Computed values

- adsorbed Ir(C$_{2}$H$_{4}$)$_{2}$(acac) on iridium (211) carrying 5.5 H adatoms/nm², 1.82 nm² cell, acac: acetylacetonate: rev-vdW-DF2 (remark: this method missed its lab check on clean surfaces; it may split as it lands) change in adsorption energy from the clean surface (positive if weaker) 1.19 eV
- Al(CH$_{3}$)$_{3}$ adsorbed on Al-terminated Al$_{3}$Ti(110) with 17.1 × 10¹⁴ atoms/cm² of predeposited Al, A = 1.4 nm²: r2SCAN+rVV10//rev-vdW-DF2 (remark: the same calculation in rev-vdW-DF2 missed its lab check on clean surfaces; an adsorbed state may be short-lived) change in adsorption energy from the clean surface (positive if weaker) 0.43 eV